{"formula": "Li2RaGeSe4", "sg": "No. 121", "case": "ε_biax = +1.6% in the (001) plane, all other strains zero", "xc": "HSE06", "remark": "without LO-TO splitting", "top zone-centre optical mode [cm-1]": 283}
{"formula": "Y2ZrScP2", "sg": "No. 71", "case": "(001) in-plane biaxial strain of -1.6%", "xc": "PBEsol", "remark": "without LO-TO splitting", "top zone-centre optical mode [cm-1]": 290}
{"formula": "Ba2LuO3Br", "sg": "No. 129", "xc": "PBEsol", "remark": "without LO-TO splitting", "top zone-centre optical mode [cm-1]": 582}
{"formula": "Rb2NaInCl4", "sg": "P2/m", "case": "on the lattice of Rb2NaInBr4", "xc": "r2SCAN", "remark": "without LO-TO splitting", "top zone-centre optical mode [cm-1]": 138}
{"formula": "Na2In2SiGe3O12", "sg": "No. 1", "xc": "PBEsol", "remark": "without LO-TO splitting", "top zone-centre optical mode [cm-1]": 969}
{"formula": "HfTiMoNi", "sg": "No. 99", "xc": "PBEsol", "remark": "without LO-TO splitting", "top zone-centre optical mode [cm-1]": 281}
{"formula": "ZnIn2Se4", "sg": "P-42m", "case": "+2% biaxial strain in the (001) plane", "xc": "LDA", "remark": "without LO-TO splitting", "top zone-centre optical mode [cm-1]": 229}
{"formula": "CaCu", "sg": "No. 221", "xc": "AM05", "remark": "without LO-TO splitting", "top zone-centre optical mode [cm-1]": 166}
{"formula": "MgZn3Se2Te2", "sg": "P3m1", "case": "-1.2% biaxial strain in the (0001) plane", "xc": "PBEsol", "remark": "without LO-TO splitting", "top zone-centre optical mode [cm-1]": 309}
{"formula": "Sr2NbO4", "sg": "No. 139", "xc": "r2SCAN", "remark": "without LO-TO splitting", "top zone-centre optical mode [cm-1]": 626}
{"formula": "CsBeSb", "sg": "P-6m2", "xc": "PBEsol", "remark": "without LO-TO splitting", "top zone-centre optical mode [cm-1]": 487}
{"formula": "ordered In0.25Al0.75N", "sg": "No. 38", "xc": "r2SCAN", "remark": "without LO-TO splitting", "top zone-centre optical mode [cm-1]": 758}
{"formula": "Ca2PF", "sg": "No. 59", "xc": "PBEsol", "remark": "without LO-TO splitting", "top zone-centre optical mode [cm-1]": 341}
{"formula": "VPtGe", "sg": "P21/m", "case": "+4.5% biaxial strain in the (100) plane, other dimensions held", "xc": "PET-OMat-S (machine-learned potential)", "remark": "without LO-TO splitting", "top zone-centre optical mode [cm-1]": 242}
{"formula": "Rb2AuH5", "sg": "I4mm", "xc": "PBEsol", "remark": "without LO-TO splitting", "top zone-centre optical mode [cm-1]": 2035}
{"formula": "CdHgZnTe3", "sg": "No. 25", "xc": "PET-OMat-S (machine-learned potential)", "remark": "without LO-TO splitting", "top zone-centre optical mode [cm-1]": 169}